Calculations on orthorhombic SrRhZn (Pnma) with DFT-r2SCAN yield a resistivity times mean free path along worst axis of 28.4 ×10⁻¹⁶ Ω m².
Calculations on monoclinic Y6IrSe5 (C2/m) with DFT-r2SCAN yield a resistivity times mean free path along worst axis of 50.4 ×10⁻¹⁶ Ω m².
Calculations on orthorhombic Sr2Zn5Al (Cmcm) with DFT-r2SCAN yield a resistivity times mean free path along worst axis of 29.0 ×10⁻¹⁶ Ω m².
With DFT-r2SCAN, we obtain for orthorhombic Y4Ni3Ir (Pmm2) a resistivity times mean free path along worst axis of 33.8 ×10⁻¹⁶ Ω m².